Crystal & Case & Theory & Remark & Result \\
\hline
P-4m2 Si$_{3}$Ge with 3.8×10²⁰ Pb atoms/cm³ occupying 3.12% of the Ge positions & ordered-alloy model without spin-orbit coupling, periodic arrangement of neutral dopant atoms, undoped bulk r2SCAN cell dimensions & TASK on r2SCAN geometries & not checked against measurements & shift of the valence band edge on doping (aligned at the host's cores) 0.034 eV; spectral weight kept by the valence band edge 97 %; share of the valence band edge on Pb 2.6 %; shift of the conduction band edge on doping (aligned at the host's cores) -0.031 eV; spectral weight kept by the conduction band edge 99 %; share of the conduction band edge on Pb 2.6 % \\
Ta_Ti-doped cubic SrTiO$_{3}$ (Pm-3m) at 6.25% Ti-site occupancy (1.0×10^21 cm^-3) & periodically doped with neutral impurities, r2SCAN cell parameters from before doping, excluding SOC & TASK on r2SCAN geometries & not checked against measurements; forms that distort the whole host were lower & shift of the valence band edge on doping (aligned at the host's cores) -0.081 eV; spectral weight kept by the valence band edge 99 %; share of the valence band edge on Ta 0.0 %; shift of the conduction band edge on doping (aligned at the host's cores) 0.067 eV; spectral weight kept by the conduction band edge 99 %; share of the conduction band edge on Ta 3.0 % \\
heavily doped InGaZnO$_{4}$ (R3m) in which 1.4×10²¹ lead atoms per cm³ replace 11.1% of the indium atoms & crystalline, Ga and Zn in distinct layers, ordered neutral dopants, lattice constants fixed at pristine r2SCAN values, SOC neglected & TASK on r2SCAN geometries & not checked against measurements & shift of the valence band edge on doping (aligned at the host's cores) 0.008 eV; spectral weight kept by the valence band edge 99 %; share of the valence band edge on Pb 0.0 %; spin splitting of the valence band edge (minority minus majority) 0.007 eV \\
AlN (space group P63mc) doped with 1.3×10²¹ cm⁻³ Sc (2.78% of the Al sublattice) & periodically doped with neutral impurities, r2SCAN cell parameters from before doping, excluding SOC & TASK on r2SCAN geometries & not checked against measurements & shift of the valence band edge on doping (aligned at the host's cores) -0.050 eV; spectral weight kept by the valence band edge 99 %; share of the valence band edge on Sc 1.1 %; shift of the conduction band edge on doping (aligned at the host's cores) 0.007 eV; spectral weight kept by the conduction band edge 98 %; share of the conduction band edge on Sc 0.6 % \\
AlP (space group F-43m) doped with 3.8×10²⁰ cm⁻³ S occupying 1.56% of the P sublattice & periodically doped with neutral impurities, r2SCAN cell parameters from before doping, excluding SOC & HSE06 on r2SCAN geometries & not checked against measurements & shift of the valence band edge on doping (aligned at the host's cores) -0.022 eV; spectral weight kept by the valence band edge 97 %; share of the valence band edge on S 0.3 %; shift of the conduction band edge on doping (aligned at the host's cores) -0.044 eV; spectral weight kept by the conduction band edge 99 %; share of the conduction band edge on S 1.4 % \\
AlSb (space group F-43m) doped with 5.4×10²⁰ cm⁻³ O occupying 3.12% of the Sb sublattice & periodic neutral dopants, r2SCAN+rVV10 lattice of the undoped material, dopant site symmetry 3m, SOC not included & TASK on r2SCAN geometries & not checked against measurements & shift of the valence band edge on doping (aligned at the host's cores) -0.042 eV; spectral weight kept by the valence band edge 79 %; share of the valence band edge on O 0.5 %; spin splitting of the valence band edge (minority minus majority) 0.032 eV; shift of the conduction band edge on doping (aligned at the host's cores) 0.001 eV; spectral weight kept by the conduction band edge 77 % \\
GaN (P63mc) with Sc on 6.25% of the Ga sites (2.7×10²¹ cm⁻³) & periodic array of neutral dopants, at the undoped r2SCAN lattice, no spin-orbit coupling & r2SCAN meta-GGA & not checked against measurements & shift of the valence band edge on doping (aligned at the host's cores) -0.094 eV; spectral weight kept by the valence band edge 91 %; share of the valence band edge on Sc 1.0 %; shift of the conduction band edge on doping (aligned at the host's cores) 0.112 eV; spectral weight kept by the conduction band edge 96 %; share of the conduction band edge on Sc 0.8 % \\
W_Ti-doped cubic SrTiO$_{3}$ (Pm-3m) at 6.25% Ti-site occupancy (1.0×10^21 cm^-3) & periodically doped with neutral impurities, r2SCAN cell parameters from before doping, excluding SOC & r2SCAN meta-GGA & not checked against measurements & shift of the valence band edge on doping (aligned at the host's cores) -0.112 eV; spectral weight kept by the valence band edge 98 %; share of the valence band edge on W 0.0 %; shift of the conduction band edge on doping (aligned at the host's cores) -0.045 eV; spectral weight kept by the conduction band edge 82 %; share of the conduction band edge on W 16 % \\
β-Ga2O3 (C2/m) with Te on 4.17% of the Ga sites (1.6×10²¹ cm⁻³) & periodic array of neutral dopants, site beside 6 O, at the undoped r2SCAN lattice, site symmetry m, no spin-orbit coupling & r2SCAN meta-GGA & not checked against measurements; another form is close in energy, and other methods may prefer it & shift of the valence band edge on doping (aligned at the host's cores) -0.032 eV; spectral weight kept by the valence band edge 93 %; share of the valence band edge on Te 0.1 %; spin splitting of the valence band edge (minority minus majority) 0.013 eV \\
ZnO (space group P63mc) doped with 2.6×10²¹ cm⁻³ Pb (6.25% of the Zn sublattice) & periodically doped with neutral impurities, r2SCAN cell parameters from before doping, excluding SOC & LAK on r2SCAN geometries & not checked against measurements & shift of the valence band edge on doping (aligned at the host's cores) 0.075 eV; spectral weight kept by the valence band edge 77 %; share of the valence band edge on Pb 0.1 % \\
crystalline germanium (Fd-3m) with 6.8×10²⁰ cm⁻³ of beryllium impurities occupying 1.56% of the lattice sites & periodic charge-neutral doping, pristine r2SCAN lattice constants, SOC not included, using the L-valley conduction band edge & HSE06 on r2SCAN geometries & not checked against measurements & shift of the valence band edge on doping (aligned at the host's cores) 0.180 eV; spectral weight kept by the valence band edge 97 %; share of the valence band edge on Be 1.8 %; shift of the conduction band edge on doping (aligned at the host's cores) 0.089 eV; spectral weight kept by the conduction band edge 96 %; share of the conduction band edge on Be 0.5 % \\
InSb (space group F-43m) doped with 2.3×10²⁰ cm⁻³ Sn occupying 1.56% of the In sublattice & periodic doping, neutral charge state, lattice vectors held at pristine r2SCAN+rVV10 values, SOC off & TASK on r2SCAN geometries & not checked against measurements & shift of the valence band edge on doping (aligned at the host's cores) -0.019 eV; spectral weight kept by the valence band edge 100 %; share of the valence band edge on Sn 0.2 %; shift of the conduction band edge on doping (aligned at the host's cores) -0.072 eV; spectral weight kept by the conduction band edge 95 %; share of the conduction band edge on Sn 2.3 % \\
GaAs (space group F-43m) doped with 6.9×10²⁰ cm⁻³ Cl occupying 3.12% of the As sublattice & periodically repeated neutral impurities of C$_{2v}$ symmetry, r2SCAN lattice of the pure host, spin-orbit coupling not included & LAK on r2SCAN geometries & not checked against measurements & shift of the valence band edge on doping (aligned at the host's cores) -0.050 eV; spectral weight kept by the valence band edge 87 %; share of the valence band edge on Cl 1.0 %; shift of the conduction band edge on doping (aligned at the host's cores) 0.025 eV; spectral weight kept by the conduction band edge 75 %; share of the conduction band edge on Cl 0.1 % \\
2H-WS2 (P63/mmc) with V on 3.12% of the W sites (5.7×10²⁰ cm⁻³) & bulk layered crystal, periodic array of neutral dopants, at the undoped r2SCAN+rVV10 lattice, no spin-orbit coupling & LAK on r2SCAN+rVV10 geometries & not checked against measurements & shift of the valence band edge on doping (aligned at the host's cores) 0.079 eV; spectral weight kept by the valence band edge 97 %; share of the valence band edge on V 6.4 %; shift of the conduction band edge on doping (aligned at the host's cores) 0.031 eV; spectral weight kept by the conduction band edge 99 %; share of the conduction band edge on V 3.5 % \\
2H-MoTe$_{2}$ (P63/mmc) with 6.25% of the Te atoms replaced by N (1.6×10²¹ cm⁻³) & layered crystal in bulk form, neutral dopant superlattice, r2SCAN+rVV10 cell parameters of the undoped host, SOC excluded & r2SCAN on r2SCAN+rVV10 geometries & not checked against measurements & shift of the valence band edge on doping (aligned at the host's cores) -0.307 eV; spectral weight kept by the valence band edge 63 %; share of the valence band edge on N 2.1 %; shift of the conduction band edge on doping (aligned at the host's cores) 0.178 eV; spectral weight kept by the conduction band edge 73 %; share of the conduction band edge on N 0.4 % \\
heavily carbon-doped GaAlAs$_{2}$ (P-4m2) with 12.5% aluminum-site substitution (1.4×10²¹ cm⁻³) & ordered-alloy model without spin-orbit coupling, periodic arrangement of neutral dopant atoms, undoped bulk r2SCAN cell dimensions & HSE06 on r2SCAN geometries & not checked against measurements & shift of the valence band edge on doping (aligned at the host's cores) 0.019 eV; spectral weight kept by the valence band edge 95 %; share of the valence band edge on C 1.3 %; spin splitting of the valence band edge (minority minus majority) 0.018 eV; shift of the conduction band edge on doping (aligned at the host's cores) -0.094 eV; spectral weight kept by the conduction band edge 91 % \\
P-4m2 Si$_{3}$Ge with 3.8×10²⁰ Tl atoms/cm³ occupying 3.12% of the Ge positions & ordered-alloy model without spin-orbit coupling, periodic arrangement of neutral dopant atoms, undoped bulk r2SCAN cell dimensions & LAK on r2SCAN geometries & not checked against measurements & shift of the valence band edge on doping (aligned at the host's cores) 0.186 eV; spectral weight kept by the valence band edge 73 %; share of the valence band edge on Tl 9.4 %; shift of the conduction band edge on doping (aligned at the host's cores) 0.015 eV; spectral weight kept by the conduction band edge 99 %; share of the conduction band edge on Tl 1.3 % \\
MgZnO2 (Pmc21) with Hf on 12.5% of the Zn sites (2.6×10²¹ cm⁻³) & ordered alloy, periodic array of neutral dopants, at the undoped r2SCAN lattice, no spin-orbit coupling & r2SCAN meta-GGA & not checked against measurements; the host is distorted throughout the cell & shift of the valence band edge on doping (aligned at the host's cores) -0.199 eV; spectral weight kept by the valence band edge 63 %; share of the valence band edge on Hf 0.5 % \\
In$_{2}$O$_{3}$ (space group Ia-3) with 6.25% of the In atoms replaced by P (1.9×10²¹ cm⁻³) & neutral dopant in a periodic supercell, site coordinated by 6 O, undoped r2SCAN lattice parameters, site symmetry 2, without SOC & HSE06 on r2SCAN geometries & not checked against measurements; the host is distorted throughout the cell; its carriers just fill a band of the ordered array, and might be free in a random alloy & shift of the valence band edge on doping (aligned at the host's cores) -0.208 eV; spectral weight kept by the valence band edge 54 %; share of the valence band edge on P 0.1 %; shift of the conduction band edge on doping (aligned at the host's cores) -0.528 eV; spectral weight kept by the conduction band edge 84 %; share of the conduction band edge on P 1.2 % \\
AlSb (F-43m) with Mg on 3.12% of the Al sites (5.4×10²⁰ cm⁻³) & periodic array of neutral dopants, at the undoped r2SCAN+rVV10 lattice, no spin-orbit coupling & r2SCAN meta-GGA & not checked against measurements & shift of the valence band edge on doping (aligned at the host's cores) 0.065 eV; spectral weight kept by the valence band edge 96 %; share of the valence band edge on Mg 0.4 %; shift of the conduction band edge on doping (aligned at the host's cores) 0.044 eV; spectral weight kept by the conduction band edge 98 %; share of the conduction band edge on Mg 0.3 % \\
P-4m2 GaAlAs$_{2}$ with 3.4×10²⁰ Cd atoms/cm³ occupying 3.12% of the Al positions & ordered-alloy model without spin-orbit coupling, periodic arrangement of neutral dopant atoms, undoped bulk r2SCAN cell dimensions & TASK on r2SCAN geometries & not checked against measurements & shift of the valence band edge on doping (aligned at the host's cores) 0.109 eV; spectral weight kept by the valence band edge 82 %; share of the valence band edge on Cd 3.9 %; shift of the conduction band edge on doping (aligned at the host's cores) 0.024 eV; spectral weight kept by the conduction band edge 99 %; share of the conduction band edge on Cd 0.1 % \\
F-43m phase of AlSb with Si-for-Sb substitution at 6.25% of the Sb positions (doping level 1.1×10²¹ cm⁻³) & periodic doping, neutral charge state, lattice vectors held at pristine r2SCAN+rVV10 values, SOC off & TASK on r2SCAN geometries & not checked against measurements & shift of the valence band edge on doping (aligned at the host's cores) 0.133 eV; spectral weight kept by the valence band edge 99 %; share of the valence band edge on Si 4.1 %; shift of the conduction band edge on doping (aligned at the host's cores) 0.072 eV; spectral weight kept by the conduction band edge 100 %; share of the conduction band edge on Si 1.6 % \\
2H-MoSe$_{2}$ (P63/mmc) substitutionally doped with antimony to 6.7×10²⁰ cm⁻³ (2.08% of the selenium sites) & layered crystal in bulk form, neutral dopant superlattice, r2SCAN+rVV10 cell parameters of the undoped host, SOC excluded & TASK on r2SCAN+rVV10 geometries & not checked against measurements & shift of the valence band edge on doping (aligned at the host's cores) 0.071 eV; spectral weight kept by the valence band edge 96 %; share of the valence band edge on Sb 3.0 %; shift of the conduction band edge on doping (aligned at the host's cores) 0.014 eV; spectral weight kept by the conduction band edge 97 %; share of the conduction band edge on Sb 0.3 % \\
InAlP$_{2}$:O (space group P-4m2) with O substituting 3.12% of P, [O_P] = 6.8×10²⁰ cm⁻³ & ordered-alloy model without spin-orbit coupling, periodic arrangement of neutral dopant atoms, undoped bulk r2SCAN cell dimensions & TASK on r2SCAN geometries & not checked against measurements & shift of the valence band edge on doping (aligned at the host's cores) -0.055 eV; spectral weight kept by the valence band edge 91 %; share of the valence band edge on O 0.7 %; spin splitting of the valence band edge (minority minus majority) 0.015 eV; shift of the conduction band edge on doping (aligned at the host's cores) 0.086 eV; spectral weight kept by the conduction band edge 88 % \\